Calculated properties

CuCdGaS3 (33-1) surface (space group #9) by r²SCAN+rVV10 → specific surface energy 0.69 J m-2
CdAl10O16 (11-20) surface (space group #160) by r2SCAN → specific surface energy 1.82 J m-2
Li3Mg4Ni (103) surface (space group #123) by r2SCAN → specific surface energy 0.82 J m-2
Sc5OsZn4 (space group P4/mmm), (105) surface by r2SCAN → specific surface energy 1.57 J m-2
LaHg2 (10-12) surface (space group #191) by r²SCAN+rVV10 → specific surface energy 1.00 J m-2
Mg2Si2Sb3P (001) surface (space group #5) by r2SCAN → specific surface energy 0.61 J m-2
ordered Zr0.5Ti0.5S3 (001) surface (space group #6) by r²SCAN+rVV10 → specific surface energy 0.18 J m-2
monoclinic RbTaO3 (001) surface by r2SCAN → specific surface energy 0.38 J m-2
Sr3Pd2As3 (170) surface (space group #63) by r2SCAN → specific surface energy 0.74 J m-2
Ti2ReHg (331) surface (space group #225) by r²SCAN+rVV10 → specific surface energy 2.27 J m-2
Cu2TeSe3 (space group Cc), (001) surface by r2SCAN (remark: may be polar) → specific surface energy 0.15 J m-2
S (3-1-21) surface (space group #148) by r²SCAN+rVV10 → specific surface energy 0.18 J m-2
MgFeCo (100) surface (space group #74) by r2SCAN → specific surface energy 1.84 J m-2
Nb2B3 (space group Cmcm), (151) surface by r2SCAN → specific surface energy 2.74 J m-2
CeGaSbO6 (11-22) surface (space group #149) by r2SCAN → specific surface energy 1.20 J m-2
Ba2GeTe2Se2 (010) surface (space group #11) by r²SCAN+rVV10 → specific surface energy 0.34 J m-2
AgIn2AsS2 (space group I-4m2), (001) surface by r2SCAN → specific surface energy 0.26 J m-2
Y10In3Bi3 (10-12) surface (space group #189) by PBEsol → specific surface energy 1.06 J m-2
La4Cu3O4S4 (114) surface (space group #121) by r2SCAN → specific surface energy 0.67 J m-2
HfZr4C4 (001) surface (space group #87) by r2SCAN → specific surface energy 1.73 J m-2
Sc6In2N (111) surface (space group #225) by r2SCAN → specific surface energy 1.17 J m-2
Ti3Pt2Zn (space group P-3m1), (10-10) surface by r2SCAN → specific surface energy 1.92 J m-2
CdAl4As4S (space group Cm), (010) surface by r2SCAN → specific surface energy 0.76 J m-2
BaZn2O3 (310) surface (space group #36) by r2SCAN → specific surface energy 0.90 J m-2
anti-ThCr2Si2-type Er2BiO2 (103) surface by r2SCAN → specific surface energy 0.90 J m-2
Ra2Ta5O9 (001) surface (space group #123) by r2SCAN → specific surface energy 1.05 J m-2
Bi4Al2S9 (space group P-3c1), (01-12) surface by r²SCAN+rVV10 → specific surface energy 0.42 J m-2
KLaNb2O7 (space group Amm2), (011) surface by r²SCAN+rVV10 → specific surface energy 0.88 J m-2
NaEr4Ge4 (101) surface (space group #62) by r2SCAN → specific surface energy 1.14 J m-2
SrGeO3 (space group P-1), (10-1) surface by r2SCAN (remark: perhaps lowered by a distortion) → specific surface energy 0.68 J m-2
Sr2GaNbO6 (121) surface (space group #87) by r2SCAN → specific surface energy 1.29 J m-2
Li2SrGeTe4 (110) surface (space group #121) by r2SCAN → specific surface energy 0.33 J m-2